When Mg$_2$Cd$_3$SeTe$_4$ (space group No. 160) is calculated with PET-OMAD-S+D3(BJ) (machine-learned potential), the lowest ω$_{opt}$(Γ) (< 0 if imaginary) is 18.03 cm⁻¹.
When W$_2$Re (space group No. 69) is calculated with PET-MAD-S 1.6 (machine-learned potential), the lowest ω$_{opt}$(Γ) (< 0 if imaginary) is 86.21 cm⁻¹.
When TaNbWC3 (space group Imm2) is calculated with PET-OMat-S (machine-learned potential), the lowest ω$_{opt}$(Γ) (< 0 if imaginary) is 70.23 cm⁻¹.
When Ti$_4$CN$_3$ (space group No. 12) is calculated with GFN1-xTB (tight binding), the lowest ω$_{opt}$(Γ) (< 0 if imaginary) is 144.7 cm⁻¹.
We ran PW91 on CuAu-ordered Ga$_2$SbAs (space group No. 115) (+1.5% isotropic strain within the (100) plane) and found that its lowest ω$_{opt}$(Γ) (< 0 if imaginary) is 60.27 cm⁻¹.
We ran PET-MAD-S 1.6+D3(BJ) (machine-learned potential) on Mo$_4$S$_3$Se$_3$Te$_2$ (space group No. 6) and found that its lowest ω$_{opt}$(Γ) (< 0 if imaginary) is 26.06 cm⁻¹.
When Cd4MgTe5 (space group Imm2) is calculated with MACE-MPA-0 (machine-learned potential), the lowest ω$_{opt}$(Γ) (< 0 if imaginary) is 27.42 cm⁻¹.
We ran DFT-PBE on GaAlO$_3$ (space group No. 148) (+1.6% biaxial (0001) strain at constant perpendicular cell length) and found that its lowest ω$_{opt}$(Γ) (< 0 if imaginary) is 157.5 cm⁻¹.